DFT results

With HSE06 on r2SCAN geometries, we obtain for an O atom (bonded to 2 Ga and 1 Zn; 2.91 Å from the defect) at an O vacancy holding two H (charge 0; as two H on metals; the missing O was bonded to 2 Ga and 2 Zn; nearest metals Ga at 1.8 Å, Zn at 2.1 Å, Ga at 2.7 Å, Zn at 2.7 Å and Zn at 3.6 Å) in low-density amorphous InGaZnO4 (5.24 g/cm³) (remark: such values missed their lab check; a learned potential made the glass; includes a lasting rearrangement of the glass) a C_Q(¹⁷O) of 5.66 MHz.
With LAK on r2SCAN geometries, we obtain for an O atom (neighbours Zn at 2.02 Å (which has 3 O), Zn at 2.10 Å (4 O), Zn at 2.11 Å (5 O), In at 2.17 Å (5 O); 2.53 Å from the defect) at an O vacancy holding two H (charge 0; as two H on metals; the missing O was bonded to 1 In and 3 Zn; nearest metals Zn at 2.1 Å, Zn at 2.1 Å, Zn at 2.3 Å, In at 2.3 Å and Zn at 3.2 Å) in amorphous In-Zn oxide (In:Zn = 1:3) (remark: such values missed their lab check; a learned potential made the glass) a C_Q(¹⁷O) of 4.52 MHz and an electric-field-gradient (EFG) asymmetry η of 0.52.
With LAK on r2SCAN geometries, we obtain for an O atom (bonded to 3 In and 1 Ga; 3.02 Å from the defect) at an O vacancy (charge 0; the missing O was bonded to 1 In, 1 Ga and 1 Zn; nearest metals Ga at 1.6 Å, Zn at 1.6 Å, In at 2.0 Å, In at 3.5 Å and Ga at 3.6 Å) in non-crystalline In–Ga–Zn oxide with [In]:[Ga]:[Zn] = 2:1:2 (remark: such values missed their lab check; a learned potential made the glass) a C_Q(¹⁷O) of 2.01 MHz.
Calculations on an O atom (bonded to 2 In and 1 Zn at 2.01 to 2.14 Å) in amorphous In-Ga-Zn oxide (In:Ga:Zn = 2:1:1) (defect-free, quenched sample 6) with HSE06 on r2SCAN geometries (remark: such values missed their lab check; a learned potential made the glass) yield a C_Q(¹⁷O) of -3.76 MHz.
With LAK on r2SCAN geometries, we obtain for an O atom (bonded to 3 In and 1 Zn at 1.93 to 2.21 Å) in non-crystalline In–Ga–Zn oxide with [In]:[Ga]:[Zn] = 5:1:3 (sample 1, generated by quenching, no defect introduced) (remark: such values missed their lab check; a learned potential made the glass) a C_Q(¹⁷O) of 2.82 MHz.
With LAK on r2SCAN geometries, we obtain for an O atom (bonded to 1 In and 3 Zn at 1.95 to 2.19 Å) in non-crystalline In–Ga–Zn oxide with [In]:[Ga]:[Zn] = 5:1:6 (sample 4, generated by quenching, no defect introduced) (remark: such values missed their lab check; a learned potential made the glass) a C_Q(¹⁷O) of -1.75 MHz.
With LAK on r2SCAN geometries, we obtain for an O atom (bonded to 4 Zn; 3.00 Å from the defect) at an O vacancy holding one H (charge +1; as H on metal; the missing O was bonded to 1 In and 3 Zn; nearest metals Zn at 1.6 Å, Zn at 2.3 Å, In at 2.3 Å, Zn at 2.9 Å and Zn at 3.6 Å) in amorphous In-Zn oxide (In:Zn = 1:2) (remark: such values missed their lab check; a learned potential made the glass; includes a lasting rearrangement of the glass) a C_Q(¹⁷O) of 2.28 MHz.
Calculations on an O atom (bonded to 2 In and 1 Ga; to 3 In and 1 Ga without the defect; 2.60 Å from the defect) at an O vacancy holding one H (charge +1; as H on metal; the missing O was bonded to 2 In and 1 Ga; nearest metals Ga at 1.8 Å, In at 2.6 Å, In at 2.6 Å, Ga at 2.9 Å and In at 3.6 Å) in amorphous In-Ga-O with In:Ga = 3:1 with LAK on r2SCAN geometries (remark: such values missed their lab check; a learned potential made the glass) yield a C_Q(¹⁷O) of 3.93 MHz.
With r2SCAN meta-GGA, we obtain for an O atom (bonded to 2 In and 2 Zn at 1.98 to 2.32 Å) in non-crystalline In–Ga–Zn oxide with [In]:[Ga]:[Zn] = 1:1:4 (sample 3, generated by quenching, no defect introduced) (remark: such values missed their lab check; a learned potential made the glass) a C_Q(¹⁷O) of 1.64 MHz and an electric-field-gradient (EFG) asymmetry η of 0.65.
Calculations on an O atom (bonded to 3 In; 3.75 Å from the defect) at interstitial H (charge -1; as H on metal; nearest metals In at 1.8 Å, In at 1.9 Å, In at 2.8 Å, In at 2.9 Å and In at 3.5 Å) in amorphous In2O3 with LAK on r2SCAN geometries (remark: such values missed their lab check; a learned potential made the glass; usually not the lowest form at this charge) yield a C_Q(¹⁷O) of 4.17 MHz.
Calculations on an O atom (bonded to 3 In and 1 Zn; 3.85 Å from the defect) at interstitial H (charge -1; as a hydroxyl; nearest metals In at 2.6 Å, In at 2.6 Å, In at 3.2 Å, Ga at 3.3 Å and Zn at 3.7 Å) in amorphous In-Ga-Zn oxide (In:Ga:Zn = 3:1:1) with HSE06 on r2SCAN geometries (remark: such values missed their lab check; a learned potential made the glass; metals trap two of the electrons, and in HSE06 such forms are almost never as stable as charge +1) yield a C_Q(¹⁷O) of 2.78 MHz.
With r2SCAN with semicore states, we obtain for an O atom (bonded to 2 In, 1 Ga and 1 Zn at 1.86 to 2.33 Å) in non-crystalline In–Ga–Zn oxide with [In]:[Ga]:[Zn] = 2:2:1 (sample 2, generated by quenching, no defect introduced) (remark: such values missed their lab check; a learned potential made the glass) a C_Q(¹⁷O) of -2.72 MHz.
Calculations on an O atom (bonded to 1 In, 1 Ga and 1 Zn; 3.93 Å from the defect) at interstitial H (charge -1; as a hydroxyl; nearest metals Zn at 2.6 Å, Zn at 2.6 Å, Ga at 2.6 Å, Ga at 2.6 Å and In at 2.9 Å) in non-crystalline In–Ga–Zn oxide with [In]:[Ga]:[Zn] = 1:1:2 with LAK on r2SCAN geometries (remark: such values missed their lab check; a learned potential made the glass; metals trap two of the electrons, and in HSE06 such forms are almost never as stable as charge +1; includes a lasting rearrangement of the glass; the sign means little, as η is near 1) yield a C_Q(¹⁷O) of -3.28 MHz.
Calculations on an O atom (bonded to 1 In and 2 Ga at 1.79 to 2.11 Å) in amorphous In-Ga-Zn oxide (In:Ga:Zn = 2:3:1) (defect-free, quenched sample 2) with HSE06 on r2SCAN geometries (remark: such values missed their lab check; a learned potential made the glass; the sign means little, as η is near 1) yield a C_Q(¹⁷O) of -4.80 MHz.
With r2SCAN meta-GGA, we obtain for an O atom (bonded to 1 Ga and 2 Zn; 2.96 Å from the defect) at interstitial H (charge -1; as a hydroxyl; nearest metals Ga at 2.5 Å, Ga at 2.6 Å, Ga at 2.6 Å, In at 2.7 Å and Ga at 3.4 Å) in non-crystalline In–Ga–Zn oxide with [In]:[Ga]:[Zn] = 1:2:1 (remark: such values missed their lab check; a learned potential made the glass; metals trap two of the electrons, and in HSE06 such forms are almost never as stable as charge +1; includes a lasting rearrangement of the glass) a C_Q(¹⁷O) of 4.97 MHz and an electric-field-gradient (EFG) asymmetry η of 0.57.
With HSE06 on r2SCAN geometries, we obtain for an O atom (bonded to 3 In and 1 Zn; 2.93 Å from the defect) at an O vacancy holding one H (charge -1; as H on metal; the missing O was bonded to 2 In and 2 Zn; nearest metals In at 1.3 Å, In at 1.7 Å, In at 2.8 Å, Zn at 3.8 Å and Ga at 3.8 Å) in amorphous In-Ga-Zn oxide (In:Ga:Zn = 3:1:2) (remark: such values missed their lab check; a learned potential made the glass; metals trap two of the electrons, and in HSE06 such forms are almost never as stable as charge +1) a C_Q(¹⁷O) of 1.00 MHz.